Calculated properties

Rh6MnMg5 (Cmmm); DFT (r2SCAN); elastic constant C44 87.3 GPa; elastic constant C55 87.0 GPa; elastic constant C66 55.1 GPa
MgAgGa6 (Cmmm); DFT (r2SCAN); average volume per atom 18.2 Å³ per atom
Mn2SeBr2 (R-3m); r2SCAN+rVV10; electron DOS mass mde 5.7 m₀; CB effective density of states at room temperature 3.4e+20 cm⁻³; separation between the lowest conduction band and the next one of the same spin 0.88 eV; effective hole mass 1.2 m₀; valence-band density-of-states effective mass 2.7 m₀; hole effective density of states (Nv) at room temperature 1.1e+20 cm⁻³
Co2AgTe4 (Fd-3m); DFT (r2SCAN); Ag 4d projected DOS at the Fermi level (states/eV per Ag atom) 0.087; Co 3d projected DOS at the Fermi level (states/eV per Co atom) 0.33; Te 5s projected DOS at the Fermi level (states/eV per Te atom) 0.005; Te 5p projected DOS at the Fermi level (states/eV per Te atom) 0.38
Cd2SrBaF8 (I-4); r2SCAN shifted to the HSE06 gap; ordinary refractive index at 589 nm 1.54; refractive index at 589 nm for light polarized along c 1.53
SnNbScC (P63mc), 119Sn Mössbauer spectrum; DFT (r2SCAN); isomer shift (IS) at the Sn site relative to CaSnO3 or SnO2 2.08 mm/s; QS(Sn) 2.56 mm/s; Sn-site Vzz -30.9 ×10²¹ V/m²; Sn-site field-gradient asymmetry parameter 0.00
GaInPb2S5 (Cmc21); DFT (r2SCAN); minimum gallium–sulfur bond distance d_min 2.23 angstrom; minimum indium–sulfur bond distance d_min 2.59 angstrom; minimum lead–sulfur bond distance d_min 2.79 angstrom
C20H14F4I2N2O4 (P-1); r2SCAN+rVV10; elastic constant C11 13.5 GPa; elastic constant C12 8.2 GPa; elastic constant C13 8.8 GPa; elastic constant C22 12.5 GPa; elastic constant C23 11.7 GPa; elastic constant C33 34.9 GPa
AlGaCo (Pnma); DFT (r2SCAN); C_abs/V of a small sphere in water (400–700 nm) 15 μm²/μm³; C_abs/V of a small sphere in water (700–1350 nm) 6.6 μm²/μm³
SnFe3 (I4/mmm); DFT (r2SCAN); local magnetic moment on Sn -0.07 Bohr magnetons
PtSr2Ge (P21/m); DFT (r2SCAN); ε2^inter(3 eV) 8.4; ε2^inter(5 eV) 5.8
Ca2AlOsO6 (P21/c); r2SCAN shifted to the HSE06 gap; n(0) 2.21; high-frequency relative permittivity 4.89; optical constant n at 589 nm 2.38; Δn(λ → ∞) 0.053; birefringence value (Δn) at λ = 589 nm 0.122; photon energy at which the direct absorption coefficient reaches 1 μm⁻¹ 2.62 eV
VO2 (Cc); r2SCAN+U; formation energy relative to the convex hull 80 meV/atom; density 4.05 g/cm3 [observed: VO2 (P21/c): density = 4.65 g/cm³ (specific gravity)]
In2PtSr (Cmcm); DFT (r2SCAN); elastic constant C44 27.4 GPa; elastic constant C55 54.7 GPa; elastic constant C66 28.2 GPa
Ga4MnZnS8 (C2); DFT (r2SCAN); elastic constant C44 40.4 GPa; elastic constant C55 17.8 GPa; elastic constant C66 40.6 GPa; elastic constant C15 1.6 GPa; elastic constant C25 0.1 GPa; elastic constant C35 -1.7 GPa
BiHf7 (I4/mmm); DFT (r2SCAN); ⟨q_Bader⟩(Hf) 0.20 e; ⟨q_Bader⟩(Bi) -1.40 e